At the r2SCAN+rVV10 level, a 2-atom Mn cluster on bare Si(100), with buckled dimers (p(2×2)) (lowest flat-lying form) shows a r_min(Mn-Mn) within the cluster of 2.85 Å, a nearest-neighbour distance to surface Si of 2.42 Å, a total Bader charge of the cluster of 1.04 e, a Σm_Hirshfeld over the cluster atoms (spin only) of 0.0 μ_B and a cluster adhesion energy referenced to the unrelaxed gas-phase cluster in its supported shape (positive means bound) of 5.74 eV.